First-principles data

In2CuAgSe2S2 (P1) was studied in rev-vdW-DF2 (remark: doubtful: it includes the strain energy of another functional's geometry), where its energy of mixing from AgCuIn2Se4 and AgCuIn2S4 in the I-4 structure equals 1.448 meV/atom.